Calculated properties

Compound & System & Method & Remark & Result \\
\hline
a-InGaZnO4 (low density, 5.53 g/cc) & O atom (bonded to 1 In, 1 Ga and 2 Zn; 3.59 Å from the defect) at an O vacancy holding one H (charge +1; as H on metal; the missing O was bonded to 2 In and 1 Ga; nearest metals In at 2.1 Å, In at 2.2 Å, Ga at 2.9 Å, Zn at 3.8 Å and Zn at 4.1 Å) & DFT-r2SCAN & not checked against measurements; a learned potential made the glass; without the cell's charged background, about 0.2 eV higher per unit of positive charge; with the core hole its sign may differ & O 1s binding energy shift without final-state effects, relative to the O average in the defect-free film 0.36 eV; O 1s binding energy shift in the initial-state approximation, relative to the same atom without the defect 0.09 eV \\
clean ruthenium (0001) surface & tricarbonyl(trimethylenemethane)ruthenium adsorbed on a full inhibitor layer of benzenethiol (bound by PhSH → C6H5* + S* + ½ H2; 1.9 per nm²), less one molecule per cell,, cell footprint 1.57 nm², gas pressure set to 10 Pa & transition-state theory on optB88-vdW//r2SCAN+rVV10 & not checked against measurements; with estimated vibrations & common logarithm of the fraction of sites occupied by the intact molecule at equilibrium at 250 °C, disregarding reactions 0.0 \\